Q: What does r2SCAN+rVV10 give for a film of hexagonal C(0001) on orthorhombic ZrSi(111)?
A: The work of separation is 0.38 J/m², the shortest distance across is 3.37 Å and the contact potential is 0.01 eV.

Q: What does r2SCAN+rVV10 give for Pb(001) on TiSi2(111) (C54 structure)?
A: The work of separation is 0.92 J/m², the work of adhesion (at most twice the metal's surface energy) is 0.92 J/m², the contact angle is 14 degrees and the spacing is 2.18 Å.

Q: What does r2SCAN+rVV10 give for a film of trigonal Mg3Nb6O11(11-20) on rhombohedral GeTe(11-20)?
A: The work of separation is 1.31 J/m², the shortest distance across is 1.86 Å and the interface dipole is -0.69 eV.

Q: What does r2SCAN+rVV10 give for a film of orthorhombic MoP2(010) on orthorhombic Ca2SiO4(110) (remark: this method failed a lab check: work of separation)?
A: The work of separation is 0.30 J/m².

Task: estimate the r2SCAN+rVV10 result for a film of tetragonal WSi2(001) on cubic NaBr(100) (remark: this method failed a lab check: work of separation).
Answer: work of separation 0.32 J/m²

Q: What does r2SCAN+rVV10 give for a film of tetragonal Ta2Ni(101) on hexagonal AlN(10-10) (remark: this method failed a lab check: work of separation)?
A: The work of separation is 2.88 J/m².

Q: What does r2SCAN+rVV10 give for a film of cubic ZrRh3(110) on monoclinic Sr2B2O5(001) (remark: this method failed a lab check: work of separation)?
A: The work of separation is 1.67 J/m².

Task: estimate the r2SCAN+rVV10 result for a film of cubic Fe(110) on cubic YN(100) (remark: this method failed a lab check: work of separation).
Answer: work of separation 2.05 J/m²

Task: estimate the r2SCAN+rVV10 result for a film of D0a Cu3Al(100) on L12 ThRh3(111).
Answer: work of separation 3.52 J/m², shortest distance across 2.38 Å and contact potential 1.00 eV

Task: estimate the r2SCAN+rVV10 result for a film of tetragonal MnIr(112) on cubic MgPd(110).
Answer: work of separation 3.02 J/m², shortest distance across 2.54 Å and contact potential 0.11 eV

Task: estimate the r2SCAN+rVV10 result for Ni(001) deposited on berlinite-structured GaPO4(01−12) (remark: this method failed a lab check: a work of adhesion's change between two substrates).
Answer: work of separation 1.17 J/m², work of adhesion (at most twice the metal's surface energy) 1.17 J/m² and contact angle 127 degrees

Q: What does r2SCAN+rVV10 give for P63/mmc Ti3SiC2(0001) on I-42d AgAlS2(103) (remark: this method failed a lab check: work of separation)?
A: The work of separation is 2.96 J/m².

Task: estimate the r2SCAN+rVV10 result for a film of cubic YH2(111) on rhombohedral AlF3(0001) (remark: this method failed a lab check: work of separation).
Answer: work of separation 1.09 J/m²

Q: What does r2SCAN+rVV10 give for a film of cubic LaTe(100) on fcc Co(111)?
A: The work of separation is 1.97 J/m², the shortest distance across is 2.61 Å and the contact potential is -2.12 eV.

Task: estimate the r2SCAN+rVV10 result for a film of orthorhombic SiS2(010) on chalcopyrite CuInTe2(001).
Answer: work of separation 0.10 J/m², shortest distance across 3.53 Å and interface dipole -0.04 eV

Task: estimate the r2SCAN+rVV10 result for P4mm PbTiO3(100) on Fm-3m CaF2(110).
Answer: work of separation 1.33 J/m², shortest distance across 2.09 Å and interface dipole 1.09 eV

Task: estimate the r2SCAN+rVV10 result for a film of orthorhombic TiGe2(111) on cubic Mg2Sn(110) (remark: this method failed a lab check: work of separation).
Answer: work of separation 1.25 J/m²

Task: estimate the r2SCAN+rVV10 result for V(110) on Zr-ended Zr2SnC(0001) (211 MAX structure).
Answer: work of separation 4.29 J/m², work of adhesion (at most twice the metal's surface energy) 4.29 J/m², contact angle 62 degrees and spacing 2.60 Å

Q: What does r2SCAN+rVV10 give for a film of CsCl-type HoRh(110) on γ-Mg2GeO4(110) (remark: this method failed a lab check: work of separation)?
A: The work of separation is 2.81 J/m².

Q: What does r2SCAN+rVV10 give for a film of tetragonal BaSe3(101) on monoclinic Bi2Se3O10(100)?
A: The work of separation is 0.46 J/m², the shortest distance across is 2.85 Å and the interface dipole is -0.19 eV.

Task: estimate the r2SCAN+rVV10 result for a film of cementite-type Cr3C(010) on orthorhombic CoB(001).
Answer: work of separation 5.64 J/m², shortest distance across 2.05 Å and contact potential -0.58 eV

Task: estimate the r2SCAN+rVV10 result for a film of cubic La2O3(110) on cubic PbS(110).
Answer: work of separation 0.98 J/m², shortest distance across 2.23 Å and interface dipole -1.63 eV

Task: estimate the r2SCAN+rVV10 result for a film of rhombohedral NaInSe2(01-12) on monoclinic Bi2Se3O10(100).
Answer: work of separation 0.74 J/m², shortest distance across 2.32 Å and interface dipole -0.52 eV

Task: estimate the r2SCAN+rVV10 result for a film of tetragonal MoSi2(001) on TaN(10-10) [P-6m2].
Answer: work of separation 1.97 J/m², shortest distance across 1.86 Å and contact potential -0.83 eV

Q: What does r2SCAN+rVV10 give for In(101) deposited on rutile-structured RuO2(110) (remark: this method failed its lab check)?
A: The work of separation is 1.91 J/m², the work of adhesion (at most twice the metal's surface energy) is 1.03 J/m² and the contact angle is 0 degrees.

Q: What does r2SCAN+rVV10 give for Pt(001) deposited on molybdite-structured MoO3(100) (remark: this method failed a lab check: a work of adhesion's change between two substrates)?
A: The work of separation is 0.69 J/m², the work of adhesion (at most twice the metal's surface energy) is 0.69 J/m² and the contact angle is 137 degrees.

Task: estimate the r2SCAN+rVV10 result for F-43m ZnS(110) on P-4m2 Ga2AsP(100) [zincblende (110)].
Answer: work of separation 1.62 J/m², shortest distance across 2.34 Å and interface dipole 0.00 eV

Task: estimate the r2SCAN+rVV10 result for a film of rock-salt ThGe(100) on B32 LiGa(100).
Answer: work of separation 1.66 J/m², shortest distance across 2.84 Å and contact potential 0.11 eV

Task: estimate the r2SCAN+rVV10 result for a film of high-temperature BaSiO3(001) on tetragonal Bi2O2Se(112).
Answer: work of separation 0.85 J/m², shortest distance across 2.35 Å and interface dipole -1.25 eV

Task: estimate the r2SCAN+rVV10 result for Ag(001) deposited on K2NiF4-structured Sr2TiO4(001) (remark: this method failed a lab check: a work of adhesion's change between two substrates).
Answer: work of separation 0.73 J/m², work of adhesion (at most twice the metal's surface energy) 0.73 J/m² and contact angle 116 degrees

Task: estimate the r2SCAN+rVV10 result for TiN(001) deposited on TiSi2(001) (C49 type).
Answer: work of separation 1.67 J/m², work of adhesion (at most twice the metal's surface energy) 1.67 J/m², contact angle 94 degrees and spacing 1.81 Å

Q: What does r2SCAN+rVV10 give for Ni(111) deposited on fluorite-structured PbF2(110) (remark: this method failed a lab check: a work of adhesion's change between two substrates)?
A: The work of separation is 0.71 J/m², the work of adhesion (at most twice the metal's surface energy) is 0.71 J/m² and the contact angle is 135 degrees.